{"formula": "W₃₁N₄₈", "sg": "No. 38", "xc": "r²SCAN", "ΔEf [eV atom⁻¹]": -0.50}
{"formula": "CrTa2Re2O15", "sg": "C2", "case": "(001) surface", "xc": "r2SCAN+rVV10", "ionization potential (semilocal DFT) [eV]": 9.13, "electron affinity (semilocal DFT) [eV]": 7.48}
{"formula": "Co₁₆MoO₄(TeO₆)₄(TeO₃)₃", "sg": "No. 1", "xc": "r2SCAN+U+rVV10", "density [g/cc]": 5.62, "energy above the convex hull of competing phases [meV atom⁻¹]": 29}
{"formula": "NiPt", "sg": "No. 6", "xc": "r²SCAN", "modulus of rigidity (G) [GPa]": 85, "Young's modulus of elasticity [GPa]": 226}
{"formula": "Ti₃Al₂N₂", "sg": "No. 166", "xc": "r2SCAN+rVV10", "computed energy gap [eV]": 0.00}
{"formula": "NiPdGe", "sg": "P63/mmc", "xc": "PBEsol", "computed energy gap [eV]": 0.00}
{"formula": "ScV₂O₄", "sg": "No. 141", "xc": "r²SCAN", "ΔEf [eV atom⁻¹]": -2.95}
{"formula": "(100)-oriented antiperovskite Ni₃ZnN surface", "xc": "RPBE", "remark": "on the NiZn side of (100), C next to Ni, O to Ni and Zn", "RPBE dissociative adsorption energy of CO₂ (adjacent fragments) [eV]": -0.12}
{"formula": "NiCr₃Ru₄(BO₃)₈", "sg": "No. 2", "case": "neutral O monovacancy", "xc": "r²SCAN", "ΔM_tot per vacancy [μ_B]": -1.89}
{"formula": "SrSn₂Se₅", "sg": "No. 63", "xc": "r2SCAN+rVV10", "density [g/cc]": 5.69, "energy above the convex hull of competing phases [meV atom⁻¹]": 72, "cohesive energy of the solid [eV atom⁻¹]": 3.66}
{"formula": "In₃BiTe", "sg": "No. 11", "xc": "r2SCAN+rVV10", "ΔEf [eV atom⁻¹]": -0.11}
{"formula": "(110)-oriented CoAl₂ surface", "sg": "No. 225", "case": "non-spin-polarized", "xc": "r²SCAN", "WF [eV]": 4.49}